Calculated properties

PBEsol predicts that copper germanium sulfide [Imm2, no. 44] (+4.5% biaxial strain in the (100) plane) has a near-Fermi-level density of states (DOS, window half-width ≈ 0.2 eV) of 0.079 states/eV per atom, an energy relative to the unstrained structure of 29.94 meV per atom and an average in-plane stress (σ$_{xx}$ + σ$_{yy}$)/2 (tensile > 0) of 5.874 GPa.
LDA gives Sn$_{3}$Pu [Pm$\bar{3}$m, no. 221] (remark: not the ground state) a near-Fermi-level density of states (DOS, window half-width ≈ 0.2 eV) of 1.849 states/eV per atom, an average electron speed at the Fermi level of 1.781 10⁵ m/s, a DOS spin polarization near E$_{F}$ of 72.48 %, a modulus of rigidity (Hill average) of 40.35 GPa, a Hill-averaged Young's modulus of 103.0 GPa and an elastic stiffness constant C$_{11}$ of 117.3 GPa.
WC gives B2 PdMn [Pm$\bar{3}$m, no. 221] (-1.2% biaxial strain in the (001) plane) (remark: not the ground state) a near-Fermi-level density of states (DOS, window half-width ≈ 0.2 eV) of 0.559 states/eV per atom, an average electron speed at the Fermi level of 4.922 10⁵ m/s, a DOS spin polarization near E$_{F}$ of -53.63 %, a largest on-site spin moment of 3.788 Bohr magnetons, an E$_{MAE}$ (easy axis > 0) of -0.041 meV per atom and a magnetocrystalline anisotropy energy density (positive for an easy axis) of -0.445 MJ/m³. Measurements on unstrained PdMn (CuAuI type, P4/mmm) find an ordered moment of 4.4 μB (for Mn, 298 K, neutron diffraction).
PBEsol predicts that Co$_{4}$Zr$_{3}$Ta [Pmmm, no. 47] has a near-Fermi-level density of states (DOS, window half-width ≈ 0.2 eV) of 1.106 states/eV per atom, a DOS spin polarization near E$_{F}$ of 8.03 %, a largest on-site spin moment of 0.857 Bohr magnetons, an E$_{MAE}$ (easy axis > 0) of 0.015 meV per atom, a magnetocrystalline anisotropy energy density (positive for an easy axis) of 0.161 MJ/m³ and an element-resolved orbital moment for the most magnetic element of 0.023 Bohr magnetons.
WC gives Al [Pa-3] (remark: doubtful) a near-Fermi-level density of states (DOS, window half-width ≈ 0.2 eV) of 0.413 states/eV per atom.
r2SCAN gives HfCoNiSi3 [R3m] a near-Fermi-level density of states (DOS, window half-width ≈ 0.2 eV) of 0.314 states/eV per atom.
LDA predicts that Nb3Si2 [P4/mbm] (-2% biaxial strain in the (110) plane) has a near-Fermi-level density of states (DOS, window half-width ≈ 0.2 eV) of 0.707 states/eV per atom.
PBEsol predicts that In$_{3}$Pt$_{2}$Nd$_{3}$ [P$\bar{6}$2m, no. 189] (remark: doubtful) has a near-Fermi-level density of states (DOS, window half-width ≈ 0.2 eV) of 2.255 states/eV per atom.
LDA gives AlIr$_{2}$Ta$_{2}$ [P4/mbm, no. 127] (on the lattice of Ta2Co2Al) a near-Fermi-level density of states (DOS, window half-width ≈ 0.2 eV) of 0.483 states/eV per atom.
TPSS gives MnCaO$_{2}$ [P4/mmm, no. 123] (remark: not the ground state) a near-Fermi-level density of states (DOS, window half-width ≈ 0.2 eV) of 0.296 states/eV per atom, an average electron speed at the Fermi level of 3.046 10⁵ m/s, a DOS spin polarization near E$_{F}$ of -35.08 % and a largest on-site spin moment of 3.190 Bohr magnetons.
LAK gives PbPtN [P42/mmc] a near-Fermi-level density of states (DOS, window half-width ≈ 0.2 eV) of 0.330 states/eV per atom.
r2SCAN predicts that barium vanadium sulfide [Cmc2$_{1}$, no. 36] has a near-Fermi-level density of states (DOS, window half-width ≈ 0.2 eV) of 0.381 states/eV per atom, a DOS spin polarization near E$_{F}$ of 67.26 % and a largest on-site spin moment of 0.912 Bohr magnetons.